DFT results

crystal & space group & system & theory & remark & result \\
\hline
Y2O3 & - & (100) film, about 11 Å thick, with S for the outermost O & WC & - & E$_{vac}$ − E$_{CBM}$ 3.13 eV \\
AlPO$_4$ (aluminum phosphate) & I$\bar{4}$ & Ge on the P site, 1 in every 5 substituted & PBEsol & - & cell spin magnetic moment 1 Bohr magnetons; largest local magnetic moment (spin contribution) 0.153 Bohr magnetons \\
Au$_2$S$_3$ (gold(III) sulfide) & Fdd2 & (010) facet, 10.6 Å thick & PBEsol & - & E$_{vac}$ − E$_{CBM}$ 4.92 eV \\
rock-salt ScP & Fm-3m & (001) surface, 8.0 Å film & LDA & - & mean density of states in a window of roughly ±0.2 eV centred on E$_F$ 0.148 states/eV per atom \\
(010)-oriented MgCd$_2$Te$_3$ surface & Imm2 & 6.9 Å thick & r²SCAN+rVV10 & - & calculated E$_g$ (direct) 2.209 eV \\
Ti$_2$Pt$_2$GeSi & R3m & neutral vacant Pt site (next to 3 Ge, 1 Si and 4 Ti), 24-atom supercell & PBEsol0 & - & calculated width of the largest electronic gap close to E$_F$ 1.791 eV; calculated occupied-unoccupied gap 1.791 eV \\
Ca$_4$SeS$_3$ & Pm$\bar{3}$m & - & HSE06@PBE & - & calculated bandgap energy 3.36 eV \\
KIF$_4$ (potassium tetrafluoroiodate) & Fmmm & Te on the I site, 1 in every 4 substituted & r2SCAN & doubtful & substitutional energy -1.28 eV \\